r²SCAN molecular dynamics run on (100) surface of TiN, initially bare, with 8.4 fluorine atoms added per square nanometer, recoil ejection of F from the surface, outermost F atom with 1 F-Ti bond to the surface, 6.553 eV recoil along the outward surface normal, 0.71 nm² cell, 0 K, single trajectory finished: kinetic energy of the F along the normal (at 6.92 fs) = 4.94 eV, kinetic energy of the F along the normal (at 15.3 fs) = 3.11 eV, kinetic energy of the F along the normal (at 24.01 fs) = 2.06 eV, kinetic energy of the F along the normal (at 36.91 fs) = 1.39 eV, kinetic energy of the F along the normal (at 52.22 fs) = 1.06 eV
r²SCAN molecular dynamics run on F-substituted H:Si(100)-(2×1) (6.8 F/nm² replacing H, originally one H per dimer atom), recoil ejection of F from the surface, outermost F atom with 1 F-Si bond to the surface, 6.914 eV recoil along the outward surface normal, 1.18 nm² cell, 0 K, single trajectory finished: kinetic energy of the F along the normal (at 6.73 fs) = 5.22 eV, kinetic energy of the F along the normal (at 14.88 fs) = 3.24 eV, kinetic energy of the F along the normal (at 25.39 fs) = 1.84 eV, kinetic energy of the F along the normal (at 36.53 fs) = 1.18 eV, kinetic energy of the F along the normal (at 53.04 fs) = 0.78 eV, kinetic energy of the F along the normal (at 72.19 fs) = 0.59 eV
r²SCAN molecular dynamics run on rearranged form of amorphous SiO2 with F, recoil ejection of F from the surface, kick along the outward normal to the F atom, which has 1 F-Si bond to the surface and is outermost, 1.45 nm² cell at 0 K, one trajectory after a recoil of 8.741 eV (remark: a learned potential made the glass) finished: kinetic energy of the F along the normal (at 5.93 fs) = 6.92 eV, kinetic energy of the F along the normal (at 12.92 fs) = 4.46 eV, kinetic energy of the F along the normal (at 21.68 fs) = 2.58 eV, kinetic energy of the F along the normal (at 32.79 fs) = 1.55 eV, kinetic energy of the F along the normal (at 46.16 fs) = 1.07 eV, kinetic energy of the F along the normal (at 61.28 fs) = 0.85 eV
r²SCAN molecular dynamics run on fluorinated α-Al2O3(0001), with 15.3 bridging F per nm², recoil ejection of F from the surface, 1.37 nm² slab at 0 K, outermost F with 2 bonds to substrate Al, launched at 9.357 eV along the outward normal, single run finished: kinetic energy of the F along the normal (at 5.65 fs) = 8.09 eV, kinetic energy of the F along the normal (at 11.98 fs) = 5.95 eV, kinetic energy of the F along the normal (at 18.1 fs) = 4.37 eV, kinetic energy of the F along the normal (at 26.81 fs) = 2.92 eV, kinetic energy of the F along the normal (at 37.33 fs) = 1.96 eV, kinetic energy of the F along the normal (at 49.78 fs) = 1.41 eV